{"compound": "tetragonal intermetallic PtAl₅", "space_group": "No. 140", "system": "gold substituting for platinum (Au(Pt)), 1 of 4 replaced", "method": "PBEsol", "energy of substitution [eV]": 1.80}
{"compound": "tetragonal intermetallic Ca₂AgAl₇", "space_group": "No. 99", "system": "lead substituting for silver (Pb(Ag)), 1 of 4 replaced", "method": "mBEEF", "remark": "doubtful: it includes the strain energy of another functional's geometry", "energy of substitution [eV]": 1.00}
{"compound": "trigonal intermetallic Pd₂In₃", "space_group": "No. 164", "system": "nickel substituting for indium (Ni(In)) (6-fold site), 1 of 18 replaced", "method": "r2SCAN", "remark": "doubtful", "energy of substitution [eV]": 1.71}
{"compound": "hexagonal intermetallic Cu₃Sn₂Bi", "space_group": "No. 194", "system": "germanium substituting for tin (Ge(Sn)), 1 of 12 replaced", "method": "LDA", "remark": "doubtful: it includes the strain energy of another functional's geometry", "energy of substitution [eV]": 0.34}
{"compound": "GaPSe4", "space_group": "P-42c", "system": "Sb substituting for Se, 1 in 32", "method": "PET-OMat-S+D3(BJ) (machine-learned potential)", "energy of substitution [eV]": 1.23}
{"compound": "fluorite-type PtSn2", "system": "Re replacing Sn, 1 in 16", "method": "LDA", "remark": "doubtful: it includes the strain energy of another functional's geometry", "energy of substitution [eV]": 3.05}
{"compound": "tetragonal intermetallic MgCuIn₄", "space_group": "No. 140", "system": "silver substituting for magnesium (Ag(Mg)), 1 of 4 replaced", "method": "r2SCAN", "energy of substitution [eV]": 0.12}
{"compound": "monoclinic ordered Mg₀.₂Cd₀.₄Hg₀.₄Te", "space_group": "No. 8", "system": "gallium substituting for mercury (Ga(Hg)) (site 1 of 2), 1 of 6 replaced", "method": "PBEsol", "remark": "doubtful", "energy of substitution [eV]": 0.19}